Computed values

When WMoSe3S [P3m1] is calculated with LDA (VWN) (remark: doubtful: it includes the strain energy of another functional's geometry), the E_mix (ref. WMoSe₄ and WMoS₄, both P-6m2) is 13.20 meV atom⁻¹.